SrTa2Pt2 (#139) / DFT-r2SCAN / phonon-induced electrical resistivity parallel to the basal plane at 300 K: 16.04 μΩ·cm / c-axis electron-phonon resistivity at 300 K: 15.04 μΩ·cm / electron-phonon interaction constant lambda: 0.244 / electronic mean free path ℓ at 300 K: 11.04 nm
Ba2SrCaCu (#123) / DFT-r2SCAN / phonon-induced electrical resistivity parallel to the basal plane at 300 K: 47.44 μΩ·cm / c-axis electron-phonon resistivity at 300 K: 50.41 μΩ·cm / electron-phonon interaction constant lambda: 0.250 / electronic mean free path ℓ at 300 K: 8.540 nm
ZrRuAuZn (#119) / DFT-r2SCAN / phonon-induced electrical resistivity parallel to the basal plane at 300 K: 38.74 μΩ·cm / c-axis electron-phonon resistivity at 300 K: 6.715 μΩ·cm / electron-phonon interaction constant lambda: 0.278 / electronic mean free path ℓ at 300 K: 9.943 nm
WRuNi2 (#139) / DFT-r2SCAN / phonon-induced electrical resistivity parallel to the basal plane at 300 K: 41.63 μΩ·cm / c-axis electron-phonon resistivity at 300 K: 33.10 μΩ·cm / electron-phonon interaction constant lambda: 0.581 / electronic mean free path ℓ at 300 K: 3.205 nm
Ti5VC6 (#164) / DFT-r2SCAN / phonon-induced electrical resistivity parallel to the basal plane at 300 K: 47.65 μΩ·cm / c-axis electron-phonon resistivity at 300 K: 48.29 μΩ·cm / electron-phonon interaction constant lambda: 0.558 / electronic mean free path ℓ at 300 K: 5.250 nm
AlB2P3 (#156), at p = 10 GPa / DFT-PBEsol / phonon-induced electrical resistivity parallel to the basal plane at 300 K: 71.19 μΩ·cm / c-axis electron-phonon resistivity at 300 K: 147.9 μΩ·cm / electron-phonon interaction constant lambda: 0.486 / electronic mean free path ℓ at 300 K: 4.403 nm
Sc4ZrO4 (I4/m), on the lattice of Sc4ZrN4 / DFT-r2SCAN / phonon-induced electrical resistivity parallel to the basal plane at 300 K: 78.49 μΩ·cm / c-axis electron-phonon resistivity at 300 K: 161.9 μΩ·cm / electron-phonon interaction constant lambda: 1.282 / electronic mean free path ℓ at 300 K: 1.577 nm
Ru3Mo3Al2 (#155) / DFT-r2SCAN / phonon-induced electrical resistivity parallel to the basal plane at 300 K: 50.33 μΩ·cm / c-axis electron-phonon resistivity at 300 K: 43.40 μΩ·cm / electron-phonon interaction constant lambda: 0.800 / electronic mean free path ℓ at 300 K: 2.625 nm
TiPtPdZn (#119), in the ScPtPdZn lattice / DFT-PBEsol / phonon-induced electrical resistivity parallel to the basal plane at 300 K: 62.12 μΩ·cm / c-axis electron-phonon resistivity at 300 K: 63.52 μΩ·cm / electron-phonon interaction constant lambda: 0.258 / electronic mean free path ℓ at 300 K: 5.566 nm
V2Cu3Zn (#123) / DFT-r2SCAN / phonon-induced electrical resistivity parallel to the basal plane at 300 K: 16.71 μΩ·cm / c-axis electron-phonon resistivity at 300 K: 38.70 μΩ·cm / electron-phonon interaction constant lambda: 0.583 / electronic mean free path ℓ at 300 K: 4.375 nm
Y4SiGeS2 (I-4m2) / DFT-r2SCAN (remark: doubtful) / phonon-induced electrical resistivity parallel to the basal plane at 300 K: 34.98 μΩ·cm / c-axis electron-phonon resistivity at 300 K: 32.19 μΩ·cm / electron-phonon interaction constant lambda: 0.117 / electronic mean free path ℓ at 300 K: 19.48 nm
Mg2Pt (#140), in the Mg2Ni lattice / DFT-r2SCAN / phonon-induced electrical resistivity parallel to the basal plane at 300 K: 8.212 μΩ·cm / c-axis electron-phonon resistivity at 300 K: 12.23 μΩ·cm / electron-phonon interaction constant lambda: 0.156 / electronic mean free path ℓ at 300 K: 21.51 nm